DFT results

When Se substituting for Te (site 2 of 2) in Cd2Zn2STe3 (Amm2) (1 in 12) is calculated with hybrid DFT (HSE06), the computed largest E_g near the Fermi energy is 1.315 eV and the computed highest occupied to lowest unoccupied eigenvalue gap is 1.315 eV.
When Cd substituting for Mg in double perovskite MgLa2GeO6 (1 of 4 replaced) is calculated with r2SCAN+rVV10, the computed largest E_g near the Fermi energy is 4.774 eV and the computed highest occupied to lowest unoccupied eigenvalue gap is 4.774 eV.
When the (100) face of MnNiCu2 (I4/mmm) (5.3 Å thick film) is calculated with hybrid DFT (HSE06), the net spin moment is 1.3 μB/atom.
We ran hybrid DFT (HSE06) on S substituting for O (3-fold site) in Sr2Ta2O7 (C2/m) (1 in 21) and found that its computed largest E_g near the Fermi energy is 4.931 eV and its computed highest occupied to lowest unoccupied eigenvalue gap is 4.931 eV. Experimentally, undoped Sr2Ta2O7 (Cmcm) has a band gap of 4.6 eV (powder).
When In substituting for Sn (site 1 of 2) in MgHgSn2As4 (I-4) (1 of 8 replaced) is calculated with hybrid DFT (HSE06), the computed largest E_g near the Fermi energy is 0.425 eV and the computed highest occupied to lowest unoccupied eigenvalue gap is 0.000 eV.
When neutral interstitial Ar in Y10Ga3Bi3 (P-62m) (32-site supercell) is calculated with DFT (r2SCAN), the maximum host-atom displacement is 0.338 angstrom.
When the (10-11) surface of Co2Al3 (R-3m) (9.4 Å film) is calculated with r2SCAN+rVV10, the DOS near E_F (about ±0.2 eV) is 0.432 states/eV per atom, the spin polarization near the Fermi level is -10.54 % and the largest local magnetic moment (spin contribution) is 1.843 μ_B.
We ran DFT (PBEsol) on Fr2Zn2Te3 (C2/m) and found that its bulk modulus B is 17 GPa.
When the (010) face of Ga5AlN3Sb3 (Cm) (5.6 Å thick film) is calculated with hybrid DFT (HSE06), the nearest-neighbor distance averaged over all atoms is 2.062 angstrom, the film thickness t from the outermost nuclear positions is 4.866 angstrom and the shortest interatomic distance is 1.856 angstrom.
When the (10-11) face of Ti2Se3 (R-3c) (10.3 Å thick film) is calculated with hybrid DFT (HSE06), the computed smallest direct gap is 0.394 eV.
When the (100) face of SrPtAuAl5 (Imm2) (6.2 Å thick film) is calculated with vdW-DF2 (remark: doubtful: it includes the strain energy of another functional's geometry), the surface energy is 0.9 J m-2.
When Al substituting for Sn (4-fold site) in SnS (Amm2) (8.33% Al) is calculated with DFT (r2SCAN), the DOS near E_F (about ±0.4 eV) is 0.165 states/eV per atom.